Simulation summary

| compound | symmetry | case | functional | remark | result |
|---|---|---|---|---|---|
| Ba$_{2}$Ag$_{4}$Sn$_{3}$P | P$\bar{4}$m2 | - | vdW-DF-cx | - | N(E) within ~0.2 eV of E$_{F}$ 0.446 states/eV per atom |
| GeSn$_{6}$C | R3m | 4 GPa | DFT-PBEsol | - | atomic volume 26.8 A^3/atom |
| BeSnPBi | Cc | - | DFT-r2SCAN | - | heat of formation -0.03 eV/atom |
| ZnSbAs | P3m1 | - | PET-OMAD-S (machine-learned potential) | - | atomic volume 21.1 A^3/atom |
| Ag$_{5}$F$_{4}$I | I4/m | (001) in-plane biaxial strain of +2.25% | DFT-PBEsol | - | atomic volume 17.2 A^3/atom |
| VRu2Zn | Fm-3m | - | DFT-HSE06 | - | N(E) within ~0.2 eV of E$_{F}$ 0.630 states/eV per atom; average band velocity magnitude at E$_{F}$ 4.358 10⁵ m/s; G$_{H}$ 103.6 GPa; E$_{Hill}$ 274.1 GPa; C$_{11}$ 354.7 GPa; C$_{12}$ 208.7 GPa |
| Mn$_{2}$Pb$_{3}$Se$_{3}$Te$_{2}$ | R$\bar{3}$m | - | DFT-HSE06 | - | highest spin moment of any atom 4.573 μB |
| Ag$_{3}$Sn$_{5}$ | Pmmm | - | DFT-HSE06 | - | calculated band gap 0.00 eV |
| Mo$_{2}$V$_{2}$STe$_{7}$ | P3m1 | +1% strain along [0001], no Poisson relaxation | PBEsol+DMFT | - | largest lasting magnetic moment of any d shell in the paramagnetic regime 0.756 μB; max. d-shell μ$_{inst}$ 2.006 μB; quasiparticle mass enhancement 1.647 |
| CdSnS | P3m1 | +2.4% (0001) biaxial strain, out-of-plane dimension fixed | mTASK | - | N(E) within ~0.2 eV of E$_{F}$ 0.260 states/eV per atom; average band velocity magnitude at E$_{F}$ 6.949 10⁵ m/s |
| wurtzite-stannite copper zinc germanium sulfide | - | - | DFT-PBEsol | - | hole effective mass (harmonic mean over directions) 0.350 m₀ |
| ScVFe2C | P4/mmm | - | PET-OMat-S (machine-learned potential) | - | softest optical mode frequency at q = 0 (negative if unstable) 131.1 cm⁻¹ |
| CuPdTi$_{2}$ | Pm | - | rMS-RPBEl | - | N(E) within ~0.2 eV of E$_{F}$ 0.873 states/eV per atom; average band velocity magnitude at E$_{F}$ 2.903 10⁵ m/s |
| BaBi$_{2}$O$_{6}$ | P$\bar{3}$1m | 7.5 GPa | DFT-PBEsol | - | electron effective mass 0.43 m₀ |
| BiSbSeTe2 | R3m | - | PET-OMat-S+D3(BJ) (machine-learned potential) | without LO-TO splitting | highest Γ-point phonon frequency 177 cm⁻¹ |
| ordered MnP$_{0.25}$As$_{0.75}$ | Pm | - | PBEsol+DMFT | - | largest lasting magnetic moment of any d shell in the paramagnetic regime 1.462 μB; max. d-shell μ$_{inst}$ 2.331 μB; quasiparticle mass enhancement 2.984 |